Crystal	Space group	Case	Functional	Principal ¹³C hyperfine coupling constant of smallest magnitude [MHz]	¹³C hyperfine principal value A2 (intermediate in magnitude) [MHz]	Largest-magnitude principal component of the carbon-13 HFC tensor [MHz]	Core contribution to A_iso(¹³C) [MHz]
diamond (C)	-	nearest-neighbor Ge_{C}–N_{C} pair, charge 0, spin 1/2, about Cs symmetry, nucleus: C with 3 C at 1.49 Å, with the most spin	HSE06	112	113	318	-82.1
4H-SiC	P63mc, hexagonal	nearest-neighbor C_{Si}–Cl_{C} pair, 4H polytype, charge +2, spin 1/2, on the hexagonal site of Si and the quasi-cubic site of C, about Cs symmetry, nucleus: C with 1 C at 1.57 Å and 3 Si at 1.91 to 1.95 Å, 1.57 Å from the atom with the most spin, mean of 2 alike	HSE06	-13.8	-17.9	-19.8	1.19